{"formula": "NiPtZn₃", "sg": "C2/c", "xc": "DFT-r2SCAN", "mean Bader basin volume (Ni) [Å³]": 12.3, "mean Bader basin volume (Pt) [Å³]": 19.2, "mean Bader basin volume (Zn) [Å³]": 11.4}
{"formula": "Ag2Au3", "sg": "P-1", "xc": "DFT-r2SCAN", "mean Bader basin volume (Ag) [Å³]": 15.8, "mean Bader basin volume (Au) [Å³]": 18.5}
{"formula": "CsCl-type CaHg", "sg": "Pm-3m", "xc": "DFT-r2SCAN", "mean Bader basin volume (Ca) [Å³]": 15.0, "mean Bader basin volume (Hg) [Å³]": 37.9}
{"formula": "Pt(NO₃)₂", "sg": "P2₁/c", "xc": "r²SCAN+rVV10", "mean Bader basin volume (Pt) [Å³]": 19.0, "mean Bader basin volume (N) [Å³]": 5.6, "mean Bader basin volume (O) [Å³]": 12.7}
{"formula": "LaAl4", "sg": "Imma", "xc": "DFT-r2SCAN", "mean Bader basin volume (La) [Å³]": 23.2, "mean Bader basin volume (Al) [Å³]": 20.3}
{"formula": "Ba2AuZn3", "sg": "Fmmm", "xc": "DFT-r2SCAN", "mean Bader basin volume (Ba) [Å³]": 29.0, "mean Bader basin volume (Au) [Å³]": 33.6, "mean Bader basin volume (Zn) [Å³]": 25.5}
{"formula": "Hg₉(AsO₄)₄", "sg": "R3c", "xc": "DFT-r2SCAN", "mean Bader basin volume (Hg) [Å³]": 20.2, "mean Bader basin volume (As) [Å³]": 8.0, "mean Bader basin volume (O) [Å³]": 14.3}
{"formula": "Fe₂Mo₃O₈", "sg": "Cmc2₁", "xc": "r²SCAN+U", "mean Bader basin volume (Fe) [Å³]": 10.5, "mean Bader basin volume (Mo) [Å³]": 9.9, "mean Bader basin volume (O) [Å³]": 12.0}
{"formula": "Hf₃NiAl₃Si₂", "sg": "P-62m", "xc": "DFT-r2SCAN", "mean Bader basin volume (Hf) [Å³]": 14.6, "mean Bader basin volume (Ni) [Å³]": 23.8, "mean Bader basin volume (Al) [Å³]": 8.7, "mean Bader basin volume (Si) [Å³]": 24.9}
{"formula": "CaNi₂Sb₂", "sg": "P4/nmm", "xc": "DFT-r2SCAN", "mean Bader basin volume (Ca) [Å³]": 14.2, "mean Bader basin volume (Ni) [Å³]": 16.2, "mean Bader basin volume (Sb) [Å³]": 26.0}
{"formula": "Y₅AuSe₄", "sg": "I4/m", "xc": "DFT-r2SCAN", "mean Bader basin volume (Y) [Å³]": 16.0, "mean Bader basin volume (Au) [Å³]": 37.6, "mean Bader basin volume (Se) [Å³]": 32.0}
{"formula": "C₆H₄CuN₄O₂", "sg": "P2₁2₁2₁", "xc": "r²SCAN+rVV10", "mean Bader basin volume (Cu) [Å³]": 10.1, "mean Bader basin volume (C) [Å³]": 9.5, "mean Bader basin volume (O) [Å³]": 14.9, "mean Bader basin volume (N) [Å³]": 13.5, "mean Bader basin volume (H) [Å³]": 6.2}
{"formula": "Ca₂Au₄ZnGa₃", "sg": "P-4m2", "xc": "DFT-r2SCAN", "mean Bader basin volume (Ca) [Å³]": 14.5, "mean Bader basin volume (Au) [Å³]": 26.9, "mean Bader basin volume (Zn) [Å³]": 15.5, "mean Bader basin volume (Ga) [Å³]": 16.7}
{"formula": "Ni3Sb2", "sg": "Ibam", "xc": "DFT-r2SCAN", "mean Bader basin volume (Ni) [Å³]": 12.7, "mean Bader basin volume (Sb) [Å³]": 20.3}
{"formula": "Mg₈Ni₄B", "sg": "Fd-3m", "xc": "DFT-r2SCAN", "mean Bader basin volume (Mg) [Å³]": 7.4, "mean Bader basin volume (Ni) [Å³]": 34.8, "mean Bader basin volume (B) [Å³]": 10.6}
{"formula": "La3Mg3Pd2Pt", "sg": "P-62m", "xc": "DFT-r2SCAN", "mean Bader basin volume (La) [Å³]": 24.4, "mean Bader basin volume (Mg) [Å³]": 8.9, "mean Bader basin volume (Pd) [Å³]": 35.2, "mean Bader basin volume (Pt) [Å³]": 44.5}
{"formula": "Mg₂Rh₄GaGe", "sg": "P4/mmm", "xc": "DFT-r2SCAN", "mean Bader basin volume (Mg) [Å³]": 4.8, "mean Bader basin volume (Rh) [Å³]": 18.8, "mean Bader basin volume (Ga) [Å³]": 12.2, "mean Bader basin volume (Ge) [Å³]": 13.6}
{"formula": "CaPd8Cu4", "sg": "I4/mmm", "xc": "DFT-r2SCAN", "mean Bader basin volume (Ca) [Å³]": 12.8, "mean Bader basin volume (Pd) [Å³]": 16.9, "mean Bader basin volume (Cu) [Å³]": 11.6}
{"formula": "Mg6RhAg3", "sg": "P21/m", "xc": "DFT-r2SCAN", "mean Bader basin volume (Mg) [Å³]": 6.7, "mean Bader basin volume (Rh) [Å³]": 40.3, "mean Bader basin volume (Ag) [Å³]": 32.8}
{"formula": "Zr3RhAl3Ge2", "sg": "P-62m", "xc": "DFT-r2SCAN", "mean Bader basin volume (Zr) [Å³]": 15.2, "mean Bader basin volume (Rh) [Å³]": 30.3, "mean Bader basin volume (Al) [Å³]": 9.1, "mean Bader basin volume (Ge) [Å³]": 26.0}
{"formula": "C₁₀H₈AgN₂O₁₀V₄", "sg": "P-1", "xc": "r²SCAN+rVV10", "mean Bader basin volume (Ag) [Å³]": 23.1, "mean Bader basin volume (V) [Å³]": 7.4, "mean Bader basin volume (C) [Å³]": 9.6, "mean Bader basin volume (O) [Å³]": 16.1, "mean Bader basin volume (N) [Å³]": 12.3, "mean Bader basin volume (H) [Å³]": 5.5}
{"formula": "Pd₃InSb₂", "sg": "P2₁/m", "xc": "DFT-r2SCAN", "mean Bader basin volume (Pd) [Å³]": 18.8, "mean Bader basin volume (In) [Å³]": 18.1, "mean Bader basin volume (Sb) [Å³]": 21.6}
{"formula": "Ti₂Nb", "sg": "P2₁/m", "xc": "DFT-r2SCAN", "mean Bader basin volume (Ti) [Å³]": 14.8, "mean Bader basin volume (Nb) [Å³]": 23.0}
{"formula": "Ti₆NbSb", "sg": "Amm2", "xc": "DFT-r2SCAN", "mean Bader basin volume (Ti) [Å³]": 14.8, "mean Bader basin volume (Nb) [Å³]": 24.3, "mean Bader basin volume (Sb) [Å³]": 29.1}
{"formula": "V₂CrRu", "sg": "Fm-3m", "xc": "DFT-r2SCAN", "mean Bader basin volume (V) [Å³]": 10.1, "mean Bader basin volume (Cr) [Å³]": 12.6, "mean Bader basin volume (Ru) [Å³]": 19.6}
{"formula": "LiNbOsGe", "sg": "F-43m", "xc": "DFT-r2SCAN", "mean Bader basin volume (Li) [Å³]": 3.0, "mean Bader basin volume (Nb) [Å³]": 14.6, "mean Bader basin volume (Os) [Å³]": 22.4, "mean Bader basin volume (Ge) [Å³]": 17.2}
{"formula": "Hf₆ZnSb₂", "sg": "P-62m", "xc": "DFT-r2SCAN", "mean Bader basin volume (Hf) [Å³]": 18.2, "mean Bader basin volume (Zn) [Å³]": 20.2, "mean Bader basin volume (Sb) [Å³]": 29.8}
{"formula": "Am₃Bi", "sg": "P6₃/mmc", "xc": "r²SCAN+rVV10", "mean Bader basin volume (Am) [Å³]": 27.6, "mean Bader basin volume (Bi) [Å³]": 37.9}
{"formula": "C₁₁H₁₀N₂O₆", "sg": "P-1", "xc": "r²SCAN+rVV10", "mean Bader basin volume (C) [Å³]": 8.3, "mean Bader basin volume (H) [Å³]": 5.9, "mean Bader basin volume (O) [Å³]": 15.7, "mean Bader basin volume (N) [Å³]": 8.9}
{"formula": "Li₁₀Zn₃Ge₄O₁₆", "sg": "P1", "xc": "DFT-r2SCAN", "mean Bader basin volume (Li) [Å³]": 3.0, "mean Bader basin volume (Zn) [Å³]": 10.8, "mean Bader basin volume (Ge) [Å³]": 7.9, "mean Bader basin volume (O) [Å³]": 16.2}
{"formula": "Y₁₆Mg₃Rh₄Al", "sg": "R3m", "xc": "DFT-r2SCAN", "mean Bader basin volume (Y) [Å³]": 22.8, "mean Bader basin volume (Mg) [Å³]": 28.0, "mean Bader basin volume (Rh) [Å³]": 36.4, "mean Bader basin volume (Al) [Å³]": 48.3}
{"formula": "Ag₂Cu₂F₇", "sg": "Cm", "xc": "r²SCAN+U", "mean Bader basin volume (Ag) [Å³]": 17.8, "mean Bader basin volume (Cu) [Å³]": 10.6, "mean Bader basin volume (F) [Å³]": 13.3}